Simulation summary

## monoclinic barium silver selenide Ba2Ag2Se3 in C2/m
an optimally tuned hybrid (PBE-based, with a spin-orbit correction) results
offset of the lowest direct gap above the band gap, calculated with the optimally tuned hybrid: 0.00 eV

## tetragonal silver zinc indium telluride AgZn2InTe4 in I-42m
an optimally tuned hybrid (PBE-based, with a spin-orbit correction) results
offset of the lowest direct gap above the band gap, calculated with the optimally tuned hybrid: 0.00 eV